First-principles data

At the r²SCAN level, Ti6Si8TeS [Imm2] shows a calculated density of 4.46 g/cc, a cohesive energy of 5.12 eV per atom and a DOS(E_F) of 0.312 per eV per atom.
At the r²SCAN+rVV10 level, Hg6Cd11SnSe6S12 [P1] shows a formation energy per atom of -0.54 eV per atom.
According to r²SCAN, TcDyNa2O6 [No. 14] has a modulus of rigidity of 61 GPa and a Young's modulus of 152 GPa.
At the r²SCAN+rVV10, with faces that a learned potential relaxed and DFT didn't level, SnMgNa2Se4 [No. 125] (face: (0 0 1)) shows a nanoparticle formation energy ΔE_f at a size of 5 nm, using slab models relaxed only with a machine-learned interatomic potential of -0.962 eV per atom.
According to r²SCAN+rVV10, Ta2Pt3Se4S4 [Pbam] has a calculated density of 8.29 g/cc, a decomposition energy ΔE_d (compound minus competing phases) of 28 meV per atom and a cohesive energy of 5.24 eV per atom.
According to r²SCAN, PtZn3Eu4Ba4O15 [No. 186] has a formation energy per atom of -2.50 eV per atom.
At the r²SCAN level, Au4Nd3LaBa [No. 59] shows a formation energy per atom of -0.77 eV per atom.
At the r²SCAN+rVV10 level, Cr2KTe4 [No. 59] shows a modulus of rigidity of 13 GPa and a Young's modulus of 33 GPa.
According to r²SCAN, the (100) surface of CoAl2O4 [Fd-3m] (remark: may be polar) has a specific surface energy of 1.88 J/m2.
At the r²SCAN level, the (0001) surface of Hf9N8Te8 [R-3m] shows a specific surface energy of 0.48 J/m2.
According to r²SCAN, the Al3Zn (311) surface [No. 221] has a specific surface energy of 1.02 J/m2.
At the an optimally tuned hybrid with spin-orbit coupling level, BiNa2SbSe4 [No. 10] shows a theoretical bandgap energy of 1.11 eV.
At the r²SCAN level, SmCsS2 [No. 166] shows a volume of 30.5 Å³/atom.
At the r²SCAN level, Sc3CO2 [No. 71] (face: (0 0 1)) shows a (001) surface energy (lowest-energy termination) of 1.35 J/m2 and a WF of the (001) termination with the lowest surface energy of 1.65 eV.
At the HSE06 level, Ga2InAs3 [No. 36] shows a theoretical bandgap energy of 1.07 eV.
According to r²SCAN, the (201) surface of Nb6PdAu [Pm-3] has a specific surface energy of 2.44 J/m2.